DFT results

| Formula | Symmetry | Case | Theory | Remark | Result | measured |
|---|---|---|---|---|---|---|
| ZnInAlSe4 | I-4 | - | r2SCAN+rVV10 | without LO-TO splitting | ω_max(Γ) 367 1/cm | - |
| Cs3Sr2UTe6 | C2/m | at 300 K | r2SCAN+rVV10 | - | median heat-carrier MFP 18 nm; thermal-conductivity-weighted median phonon group velocity 1.4 km/s; median lifetime of heat-carrying phonons 12 ps | - |
| Ba2SrCaTe4 | P2/m | - | r2SCAN+rVV10 and r2SCAN | - | hole polaron coupling constant (Froehlich alpha) 1.64; Eb (hole polaron) 34 meV; hole effective mass including the polaron correction 0.66 m0; ⟨ħω_LO⟩ 20 meV | - |
| hexagonal LaBr3 | - | conduction-band electrons | r2SCAN with spin–orbit coupling | The electrons are so heavy that they may hop rather than move in bands, which the calculation assumes | Seebeck coefficient S at T = 900 K and doping concentration 1e+18 cm⁻³ -931 μV/K; Seebeck coefficient S at T = 900 K and doping concentration 1e+19 cm⁻³ -733 μV/K; Seebeck coefficient S at T = 900 K and doping concentration 1e+20 cm⁻³ -534 μV/K; Seebeck coefficient S at T = 900 K and doping concentration 1e+21 cm⁻³ -335 μV/K | - |
| MgTiIrGa | F-43m | - | r2SCAN | - | formation energy per atom -0.64 eV per atom | - |
| BaMn(PO4)2 | P-3 | for T = 600 K | r2SCAN+U | - | cubic-to-harmonic force ratio in percent at classical thermal displacements 19; Γ_4ph as a percentage of Γ_total for heat-carrying phonons 17; coherences' conductivity κC as a percentage of total lattice thermal conductivity 20 | - |
| post-perovskite MgGeO3 | Cmcm | - | r2SCAN | - | frequency of the highest phonon mode 783 1/cm; highest Γ-point LO phonon wavenumber 783 1/cm; average phonon frequency 406 1/cm; ΘD from the first moment of the phonon DOS 780 K; maximum phonon gap width Δω_max 0 1/cm; E_ZPE 75.6 meV atom⁻¹ | - |
| orthorhombic Sr2Ge | - | - | r2SCAN | - | phonon free energy at 50 K 18 meV atom⁻¹; phonon free energy at 100 K 11 meV atom⁻¹; phonon free energy at 200 K -18 meV atom⁻¹; phonon free energy at 298 K -59 meV atom⁻¹; phonon free energy at 600 K -229 meV atom⁻¹; phonon free energy at 1000 K -514 meV atom⁻¹ | - |
| LiHoP4O12 | C2/c | - | r2SCAN | - | r.m.s. amplitude of vibration of lithium parallel to the a axis at 298 K 0.119 angstrom; u_rms(Li) along b at 298 K 0.102 angstrom; r.m.s. amplitude of thermal vibration of Li along the c-axis at T = 298 K 0.116 angstrom; r.m.s. amplitude of vibration of holmium parallel to the a axis at 298 K 0.074 angstrom; u_rms(Ho) along b at 298 K 0.074 angstrom; r.m.s. amplitude of thermal vibration of Ho along the c-axis at T = 298 K 0.073 angstrom | - |
| SrAgSF | P4/nmm | conduction-band electrons | HSE06 with spin–orbit coupling | - | peak τ-scaled power factor σS²/τ at 300 K 2.5 ×10¹⁰ W/(m K² s); peak τ-scaled power factor σS²/τ at 600 K 6.7 ×10¹⁰ W/(m K² s); peak τ-scaled power factor σS²/τ at 900 K 11 ×10¹⁰ W/(m K² s) | - |
| C5H9NO2PbS | P21 | - | r2SCAN+rVV10 | - | phonon free energy at 50 K 208 meV atom⁻¹; phonon free energy at 100 K 206 meV atom⁻¹; phonon free energy at 200 K 200 meV atom⁻¹; phonon free energy at 298 K 190 meV atom⁻¹; phonon free energy at 600 K 138 meV atom⁻¹; phonon free energy at 1000 K 32 meV atom⁻¹ | - |
| Li4(OH)3Cl | P21/m | conduction-band electrons | r2SCAN with spin–orbit coupling | - | Seebeck coefficient S at T = 300 K and doping concentration 1e+18 cm⁻³ -430 μV/K; Seebeck coefficient S at T = 300 K and doping concentration 1e+19 cm⁻³ -237 μV/K; Seebeck coefficient S at T = 300 K and doping concentration 1e+20 cm⁻³ -82 μV/K | - |
| MnSc2TiO6 | R3 | - | r2SCAN+U and HSE06 | - | maximum squared thickness-shear coupling factor 3.5 %; maximum effective transverse piezoelectric coefficient e31,f 0.67 C/m²; highest figure of merit for piezoelectric energy harvesting 2.4 GPa | - |
| SrCaZnSb2 | Cmc21 | for T = 600 K | r2SCAN+rVV10 | - | a-axis lattice thermal conductivity of a single 100 nm grain 1.1 W/m-K; lattice thermal conductivity along the b axis within a single 100 nm grain 0.79 W/m-K; lattice contribution to the thermal conductivity along c within one grain of size 100 nm 0.61 W/m-K | - |
| Sn3TeS8 | R-3m | - | r2SCAN with spin–orbit coupling | The undoped crystal's own electrons and holes change the coefficient by 10 μV/K or more up to 10¹⁹ per cm³ at 600 K and up to 10¹⁹ at 900 K, and the second set's often at heavier doping and lower temperature too. Those values, of which some even have their sign reversed, hang on the gap, and on giving electrons and holes the same relaxation time. r2SCAN usually makes a gap too narrow. HSE06 gives these bands a gap of 0.96 eV | number density of carriers of each sign without doping at 300 K 1e+15 per cm³; number density of carriers of each sign without doping at 600 K 6.2e+17 per cm³; number density of carriers of each sign without doping at 900 K 6.5e+18 per cm³ | - |
| 24R-SiC | R3m | - | r2SCAN | - | E_coh 6.44 eV per atom; ρ_calc 3.22 g cm⁻³ | SiC (6H, P63mc): density = 3.21 g/cm³; SiC (phase not stated): cohesive energy = 6.34 eV per atom (bulk 3D crystal) |
| ZnBeTe2 | I-42d | - | r2SCAN and r2SCAN+rVV10 | signs depend on the cell's orientation | lattice contribution to the linear electro-optic coefficient r63 -0.01 pm/V; lattice contribution to the linear electro-optic coefficient r41 0.26 pm/V | - |
| InAl4Sb5 | Imm2 | conduction-band electrons | r2SCAN with spin–orbit coupling | - | maximum PF/τ at 300 K with a Seebeck coefficient of at least 100 μV/K in magnitude 24 ×10¹⁰ W/(m K² s) | - |
| Li3CeBi2 | P-3m1 | for T = 600 K | r2SCAN | - | κL along a 1.9 W/m-K; κ_lat (b axis) 1.9 W/m-K; c-axis lattice thermal conductivity 1.6 W/m-K | - |
| Ge2SeS | P21/m | - | r2SCAN+rVV10 | - | Ge RMS displacement per axis at 0 K 0.048 angstrom; Se RMS displacement per axis at 0 K 0.046 angstrom; S RMS displacement per axis at 0 K 0.055 angstrom | - |
| Zn4Ta2O9 | P-3c1 | for T = 300 K | r2SCAN | - | frequency below which phonons contribute 50% of κL 57 1/cm; frequency below which phonons contribute 90% of κL 208 1/cm | - |
| MgSe2O5 | Pbcn | conduction-band electrons | HSE06 with spin–orbit coupling | - | peak τ-scaled power factor σS²/τ at 300 K 4.9 ×10¹⁰ W/(m K² s); peak τ-scaled power factor σS²/τ at 600 K 11 ×10¹⁰ W/(m K² s); peak τ-scaled power factor σS²/τ at 900 K 16 ×10¹⁰ W/(m K² s) | - |
| SrMgSbF | P4/nmm | - | r2SCAN | - | frequency of the highest phonon mode 325 1/cm; highest Γ-point LO phonon wavenumber 324 1/cm; average phonon frequency 167 1/cm; ΘD from the first moment of the phonon DOS 320 K; maximum phonon gap width Δω_max 23 1/cm; E_ZPE 31.0 meV atom⁻¹ | - |
| TlLuTe2 | R-3m | - | r2SCAN+rVV10 and r2SCAN | - | ⟨ħω_LO⟩ 15 meV | - |